According to DFT-HSE06, the Fe_Ga defect near the interface of Si$_3$N$_4$ with the polar faces of GaN (3.2 Å inside GaN from interface 1, Si$_3$N$_4$/GaN on the (0001) Ga face) (remark: one site in one model; shallow levels aren't counted) has a thermodynamically stable charge state for E$_F$ at the GaN valence band maximum of 0.00 e and a stable charge state at the CBM of GaN of -1 e. According to r2SCAN with HSE06 band edges, As incorporated on the Zn sublattice (As$_{Zn}$) in ordered inverse spinel Zn$_2$SnO$_4$ [P4$_1$22] (Wyckoff site 4a, coordination number 6 with O ligands, mean distance 2.13 Å, optimal growth conditions for this dopant, elemental-referenced chemical potentials 0 eV (As) and -1 eV (Zn)) (remark: an unsure finite-size correction; not checked against measurements) has an E$_{form}$ at the VBM (q = +3) of -5.19 eV and a defect formation energy E^f for a mid-gap Fermi level of -0.28 eV. According to ωB97M-V//r2SCAN+rVV10, the ligand transfer F* + HBr → Br* + HF, which hands Br to a top Hf atom (originally bonded to 5 F and 3 O) on fluorinated monoclinic HfO2(-111), with 18.3 F per nm² (1.31 nm² cell) (remark: r2SCAN+rVV10 missed its lab check on barriers; a higher saddle may lie on the way; a lower path may exist; a surface atom is also pulled from its site; the saddle covers only part of the step; the starting site has a lower form; the surface is metastable, as it has a lower form) has an E$_a$ from the adsorbed state of 1.17 eV and a saddle-point energy relative to the separated reactants of 0.78 eV. According to PBEsol on r2SCAN geometries, Sc incorporated on the W sublattice (Sc$_{W}$) in WN [Pm$\bar{3}$m] (remark: not checked against measurements) has a dissolution energy of Sc with elemental bulk Sc and W as reference states of -0.58 eV. According to harmonic transition-state theory on RPBE//rev-vdW-DF2, the reaction Ru(tmm)(CO)3* → Ru(CH2C(CH)CH2)(CO)3* + H* on Al-terminated RuAl(100) precovered with 14.9 Al per nm² (1.61 nm² cell, tmm: trimethylenemethane) (remark: the surface itself rearranges; an adsorbed state may be short-lived; the layer is metastable; a lower path, on which other bonds change too, may exist; may be too fast, as any rise to the separated fragments isn't counted; the reactant is unbound in this method, so this means little) has a decadic logarithm of the forward rate coefficient in s⁻¹ at 200 °C of 9.0, a decadic logarithm of the forward rate coefficient in s⁻¹ at 300 °C of 10.3 and a decadic logarithm of the forward rate coefficient in s⁻¹ at 400 °C of 11.2. According to G0W0@ωB97X-D3(BJ)//ωB97X-D3(BJ), gaseous ZnEt2(OH2) (name: aquadiethylzinc) (remark: not checked against measurements) has a binding energy of the occupied level numbered 20 from the HOMO, degenerate sets counted once of 33.1 eV. At the r2SCAN-D4/SMD//B3LYP-D4 level, the aqueous-phase F⁻ attack that cleaves the Si–N bond of the SiN_x model cluster Si(NH$_2$)$_2$(OH)-NH$_2$ (with 3 extra explicit water molecules and 1 M etchant, via an associative route) (remark: this method missed its lab check) shows a Gibbs free energy of the third intermediate (adduct) relative to the separated reactants at 25 °C of 22.1 kJ/mol. At the DFT-PBEsol level, the band of the skeletal bend at CH bonded to two C and Ru (mixed with the antisymmetric Ru-C stretch of CH bonded to two C and Ru; the lower in wavenumber of 2 such; 2 modes per cell) at the reacting site after the step N-H* + RuCp2 → N-Ru(C5H5)* + CpH on β-Si3N4(0001) with 6.0 NH2 and 6.0 NH per nm² (1.5 nm² cell) (remark: not checked against measurements; the product may have lower forms) shows an absolute IR intensity A per cell (E-field perpendicular to the surface) of 0.9 km/mol. According to optB86b-vdW, an antiparallel bilayer of GaSe-type AlSe on HfSe2 in AbC CbbC stacking (sites lettered from the bottom, anions in capitals, strained to a common lattice) (remark: not checked against measurements; sensitive to the choice of valence shells) has an energy relative to AbC AccA stacking of 73.40 meV per unit cell and a van der Waals gap (distance between facing atomic planes) of 3.729 Å. According to PBEsol on HSE06 geometries, a pair made of vanadium incorporated on the Si sublattice and Be incorporated on the Si sublattice in 4H-SiC (4H polytype, charge -2, spin 1/2, on the hexagonal site of Si and the quasi-cubic site of Si, about Cs symmetry, nucleus: Si with 4 C at 1.85 to 1.89 Å, 2.96 Å from the atom with the most spin, mean of 2 alike) (remark: the isotropic part lacks core polarization) has a ²⁹Si a$_{iso}$ of -33.5 MHz and an anisotropic part b of the silicon-29 hyperfine interaction (where A∥ = a + 2b) of -1.43 MHz. At the ωB97M-V/SMD//B3LYP-D4 level, the first transition state in the aqueous cleavage of the Hf-O bond of HfF3-OSi(OH)3 (a cluster model of a silicate of Hf) by HF (3 further explicit waters, etchant at 1 mol/L, a path on which the metal first binds the new group; at this point: Hf-F forms and H transfer) shows a Wiberg index of the scissile Hf–O bond to the leaving group of 0.68, a central Hf atomic charge (IAO) of 1.86 e, a partial charge on the leaving oxygen from intrinsic atomic orbital analysis of -0.98 e and a Hf-F Wiberg bond order (forming bond) of 0.11. According to PBEsol (partly with r2SCAN force constants) + T-matrix and Boltzmann transport, Mn incorporated on the Ga sublattice (Mn$_{Ga}$) in zinc-blende GaSb [F$\bar{4}$3m] (charge state -1, 5 unpaired electrons, free-carrier scattering neglected, defect concentration 1 × 10²⁰ cm⁻³) (remark: the same calculation in r2SCAN missed its lab check on dopants that give free carriers; the defect's scattering is probably a little low; leaves out scattering by the defect's spin or reorientation; the host's gap nearly or wholly closes in this functional) has a lattice thermal conductivity κ$_L$ at 300 K including only the force-constant perturbation of the defect of 17.0 W/(m K). According to DFT-r2SCAN, an O atom (bonded to 3 Ga; 2.64 Å from the defect) at an O vacancy holding one H (charge -1; as H on metal; the missing O was bonded to 3 Ga; nearest metals Ga at 1.6 Å, Ga at 1.7 Å, Ga at 2.2 Å, Ga at 3.2 Å and Ga at 3.3 Å) in amorphous Ga-Zn oxide (Ga:Zn = 5:1) (remark: such values missed their lab check; a learned potential made the glass; metals trap two of the electrons) has a ¹⁷O quadrupole coupling C_Q (eQV_zz/h) of 5.46 MHz and an asymmetry parameter of the nuclear quadrupole interaction of 0.42. According to DFT-r2SCAN, fcc Rh Σ5 (001) twist grain boundary containing Hf (1 solute atom per 0.72 nm²) (remark: not checked against measurements) has an E$_{seg}$^FS (substitutional site in bulk Rh → as-cleaved surface site, negative = bound) of -0.09 eV. At the level of a mean-field microkinetic model on optB88-vdW//rev-vdW-DF2 (worse than guessing on published processes), thermal ALD of Co on Co(0001) from Co(iPr-amd)2, then CH3CH(CH3)OH (doses: 10 Pa for 2 s then 100 Pa for 10 s, with 5 s purges, iPr-amd: N,N'-diisopropylacetamidinate) (remark: this model missed its lab check; the precursor already loosens a ligand as it lands; the model has no sink for the precursor's carbon, so any that stays limits growth; saturation is unsure, as dense layers rebuild the surface; no growth of Co, with solid C favoured; that may be false, as this functional puts deposition too far uphill) shows a net growth per cycle (GPC) of Co at 100 °C of 0.00 atoms/nm², a net growth per cycle (GPC) of Co at 200 °C of 0.00 atoms/nm², a net growth per cycle (GPC) of Co at 300 °C of 0.00 atoms/nm² and a net growth per cycle (GPC) of Co at 400 °C of 0.00 atoms/nm². At the DLPNO-CCSD(T)/CBS//B3LYP-D4 plus ωB97M-V/SMD solvation level, the aqueous cleavage of the Ge-Si bond of GeH2F-SiH3 (a cluster model of SiGe) by OH⁻ (3 further explicit waters, etchant at 1 mol/L, associative path) (remark: this method missed its lab check; no saddle was found, so a constrained structure stands in for it; in ωB97M-V/SMD it lies below a neighboring minimum, so is no barrier from that side) shows a ΔG$_{TS1}$ relative to the sum of the isolated reactants (Ge–O bond making, T = 25 °C) of 31.9 kJ/mol.